[r²SCAN] LiPdRhF₆ (lithium palladium rhodium fluoride) in P3̄1c: me* (∥ ab) = 14 m_e, electron m* (∥ c) = 36 m_e